{"formula": "NiSi2 (nickel silicide)", "case": "{100}-microfaceted close-packed step (A step) on the (111) surface, fluorite structure, unreconstructed, terrace ending in a whole Si-Ni-Si layer, one layer high, from the vicinal (223) surface with terraces 15.4 Å wide, third lowest-energy edge termination in PBEsol at midway chemical potentials, whose least coordinated atom is Ni with 4 neighbours, with 1 fewer Si atom per period than the crystal and its terraces would have, mean over the Ni atoms with 7 neighbours within 2.80 Å", "xc": "DFT (PBEsol)", "displacement u⊥ from the bulk lattice site (normal to the vicinal plane, positive outwards) [Å]": -0.05, "mean signed deviation of bond lengths from their bulk values [%]": -1.1, "centre of gravity of the occupied d states referenced to the Fermi energy [eV]": -3.34}
{"formula": "Ti-Al compound TiAl3", "sg": "No. 139", "case": "(110) surface, D022 structure, 16.2 Å slab, relaxed in the 1×1 cell, cut between atomic planes 1.35 Å apart, with Al outermost on one side and Ti and Al on the other, on the side cut with Ti and Al outermost, for the Ti atom 1.32 Å below the outermost atom", "xc": "DFT (r2SCAN)", "remark": "may depend on the slab's thickness; r2SCAN probably overstates the clean faces' magnetism", "out-of-plane displacement Δz from the bulk site (positive outward) [Å]": -1.56, "lateral atomic relaxation from the bulk-truncated position [Å]": 1.80, "Bader charge [e]": 0.92, "nearest Ti–Al separation [Å]": 2.729}